We ran LDA (VWN) on Cu10AgAu (C2/m) (remark: doubtful: it includes the strain energy of another functional's geometry) and found that its ΔH_mix relative to Cu5Au (Cmmm) and Cu5Ag (Cmmm) is -0.549 meV/atom.